Simulation summary

Measurements on Fe4N (E2_1 cubic, Pm-3m) find a density of 7212 kg/m³, or 7.212 g/cm³. We ran PBEsol on tetrairon nitride [Cmce] and found that its ρ$_{calc}$ is 7.89 g/cm^3, its formation energy with respect to competing phases is 38 meV per atom and its density of states at the Fermi level is 1.05 per eV per atom.
We ran r²SCAN on the yttrium rhodium antimonide Y$_{3}$Rh$_{2}$Sb$_{3}$ [P2$_{1}$/m] and found that its ρ$_{calc}$ is 7.40 g/cm^3, its formation energy with respect to competing phases is 18 meV per atom, its cohesion energy is 5.03 eV/atom and its density of states at the Fermi level is 0.48 per eV per atom.
We ran r²SCAN on La2HfO4 [C2/m] and found that its ρ$_{calc}$ is 6.99 g/cm^3, its formation energy with respect to competing phases is 58 meV per atom, its cohesion energy is 7.08 eV/atom and its density of states at the Fermi level is 0.00 per eV per atom.
When the yttrium iron carbide Y$_{3}$FeC [Cmcm] is calculated with PBEsol, the ρ$_{calc}$ is 5.52 g/cm^3, the formation energy with respect to competing phases is 211 meV per atom and the density of states at the Fermi level is 1.03 per eV per atom.
When ZnTi2Te4 [Fd-3m] is calculated with r²SCAN, the ρ$_{calc}$ is 5.73 g/cm^3, the formation energy with respect to competing phases is 34 meV per atom, the cohesion energy is 3.59 eV/atom and the density of states at the Fermi level is 0.29 per eV per atom.
When Al4As2Se3 [Cmc21] is calculated with r2SCAN+rVV10, the ρ$_{calc}$ is 3.79 g/cm^3, the formation energy with respect to competing phases is 11 meV per atom and the cohesion energy is 4.06 eV/atom.
When Ru2VO7 [P42/mmc] is calculated with r2SCAN+rVV10, the ρ$_{calc}$ is 5.14 g/cm^3, the formation energy with respect to competing phases is 140 meV per atom, the cohesion energy is 5.31 eV/atom and the density of states at the Fermi level is 0.35 per eV per atom.
When the lanthanum iron nitride LaFeN$_{2}$ [I-42d] is calculated with r²SCAN, the ρ$_{calc}$ is 6.46 g/cm^3 and the cohesion energy is 5.31 eV/atom.
We ran r²SCAN on AlCaSbO$_{4}$ [Pnma] and found that its ρ$_{calc}$ is 4.34 g/cm^3 and its cohesion energy is 5.45 eV/atom.
We ran r²SCAN on ZrKRb$_{2}$TeBrF$_{4}$ [I4mm] and found that its ρ$_{calc}$ is 3.45 g/cm^3, its formation energy with respect to competing phases is 34 meV per atom and its cohesion energy is 4.34 eV/atom.
In experiments on Bi2O3 (P21/c), the cohesive energy is 1735.6 kJ/mol, or 3.5977 eV per atom (298 K, standard enthalpy of atomisation). In experiments on Bi2O3 (α (bismite), P21/c), the density is 9.371 g/cm³ (298 K, X-ray density). We ran r2SCAN+rVV10 on bismuth oxide [Cm] and found that its ρ$_{calc}$ is 8.46 g/cm^3 and its cohesion energy is 3.88 eV/atom.
We ran r²SCAN on Pb$_{2}$PoS [P-3m1] and found that its ρ$_{calc}$ is 8.50 g/cm^3, its formation energy with respect to competing phases is 95 meV per atom, its cohesion energy is 3.11 eV/atom and its density of states at the Fermi level is 0.00 per eV per atom.
When FrFe2Cl7 [C2/m] is calculated with r2SCAN+U, the ρ$_{calc}$ is 3.49 g/cm^3 and the formation energy with respect to competing phases is 23 meV per atom.
We ran r2SCAN+rVV10 on TaPd2Se4 [C2/m] and found that its ρ$_{calc}$ is 7.64 g/cm^3, its formation energy with respect to competing phases is 81 meV per atom, its cohesion energy is 4.58 eV/atom and its density of states at the Fermi level is 0.07 per eV per atom.
When BiSi$_{2}$O$_{4}$ [P-1] is calculated with r2SCAN+rVV10, the ρ$_{calc}$ is 4.41 g/cm^3, the formation energy with respect to competing phases is 53 meV per atom and the cohesion energy is 5.93 eV/atom.
When ZnScInSe4 [R3m] is calculated with r2SCAN+rVV10, the ρ$_{calc}$ is 5.04 g/cm^3, the formation energy with respect to competing phases is 75 meV per atom and the cohesion energy is 3.88 eV/atom.
When SnCF$_{8}$ [Cm] is calculated with r2SCAN+rVV10, the ρ$_{calc}$ is 3.61 g/cm^3, the formation energy with respect to competing phases is 13 meV per atom and the cohesion energy is 4.17 eV/atom.
We ran r²SCAN on La$_{2}$Co$_{3}$Ru intermetallic [C2/m] and found that its ρ$_{calc}$ is 8.72 g/cm^3, its formation energy with respect to competing phases is 151 meV per atom, its cohesion energy is 4.73 eV/atom and its density of states at the Fermi level is 0.74 per eV per atom.
When the manganese gold fluoride MnAuF$_{3}$ [P1] is calculated with r2SCAN+U, the ρ$_{calc}$ is 7.32 g/cm^3, the formation energy with respect to competing phases is 42 meV per atom and the density of states at the Fermi level is 0.06 per eV per atom.
We ran r²SCAN on the copper molybdenum oxide CuMoO$_{3}$ [C2/c] and found that its ρ$_{calc}$ is 4.47 g/cm^3 and its cohesion energy is 5.20 eV/atom.
When HfGeF$_{8}$ [P2$_{1}$/c] is calculated with r2SCAN+rVV10, the ρ$_{calc}$ is 4.55 g/cm^3, the formation energy with respect to competing phases is 91 meV per atom and the cohesion energy is 5.04 eV/atom.
When the magnesium scandium tungsten telluride MgSc$_{2}$WTe$_{6}$ [P-1] is calculated with r²SCAN, the ρ$_{calc}$ is 6.18 g/cm^3, the formation energy with respect to competing phases is 60 meV per atom, the cohesion energy is 4.04 eV/atom and the density of states at the Fermi level is 0.13 per eV per atom.
When the barium iridium oxide BaIrO$_{4}$ [P-1] is calculated with r²SCAN, the ρ$_{calc}$ is 6.62 g/cm^3, the formation energy with respect to competing phases is 71 meV per atom and the cohesion energy is 5.00 eV/atom.
We ran r²SCAN on Sc2InO2 [I4/mmm] and found that its ρ$_{calc}$ is 4.50 g/cm^3, its formation energy with respect to competing phases is 150 meV per atom, its cohesion energy is 5.82 eV/atom and its density of states at the Fermi level is 0.29 per eV per atom.
When the zinc iron vanadium oxide ZnFeVO$_{5}$ [C2/c] is calculated with r2SCAN+U, the ρ$_{calc}$ is 4.31 g/cm^3 and the formation energy with respect to competing phases is 56 meV per atom.
We ran rev-vdW-DF2 on Ra$_{2}$Sb$_{2}$Te$_{3}$ [R-3m] and found that its ρ$_{calc}$ is 5.63 g/cm^3, its formation energy with respect to competing phases is 130 meV per atom and its density of states at the Fermi level is 0.01 per eV per atom.
We ran r²SCAN on YMn3Ni2 [P6/mmm] and found that its ρ$_{calc}$ is 6.57 g/cm^3, its formation energy with respect to competing phases is 11 meV per atom, its cohesion energy is 4.09 eV/atom and its density of states at the Fermi level is 0.54 per eV per atom.
We ran r²SCAN on Mn2InC [P63/mmc] and found that its ρ$_{calc}$ is 7.63 g/cm^3, its formation energy with respect to competing phases is 52 meV per atom, its cohesion energy is 4.18 eV/atom and its density of states at the Fermi level is 0.27 per eV per atom.
We ran r²SCAN on Fe$_{4}$SrSi$_{2}$P$_{2}$ [P4/nmm] and found that its ρ$_{calc}$ is 5.56 g/cm^3, its formation energy with respect to competing phases is 19 meV per atom, its cohesion energy is 4.60 eV/atom and its density of states at the Fermi level is 0.17 per eV per atom.
We ran r2SCAN+rVV10 on the gadolinium tin oxide Gd$_{2}$SnO$_{5}$ [Pbam] and found that its ρ$_{calc}$ is 8.81 g/cm^3, its formation energy with respect to competing phases is 29 meV per atom and its cohesion energy is 6.42 eV/atom.
When YCoSn [P4/nmm] is calculated with r²SCAN, the ρ$_{calc}$ is 6.75 g/cm^3, the formation energy with respect to competing phases is 45 meV per atom, the cohesion energy is 4.56 eV/atom and the density of states at the Fermi level is 0.34 per eV per atom.
When VPd$_{2}$Cu intermetallic [I4/mmm] is calculated with r²SCAN, the ρ$_{calc}$ is 9.87 g/cm^3, the formation energy with respect to competing phases is -2 meV per atom, the cohesion energy is 4.43 eV/atom and the density of states at the Fermi level is 0.51 per eV per atom.